PET-OMAD-S (machine-learned potential) run on WMoN2 (P-3m1) finished: E − E(P-6m2 order, 12% unlike pairs) = -4.697 meV atom⁻¹
DFT-PBEsol run on NbMo3N4 (P-3m1) (remark: doubtful: it includes the strain energy of another functional's geometry) finished: E − E(P-6m2 order, 12% unlike pairs) = -1.527 meV atom⁻¹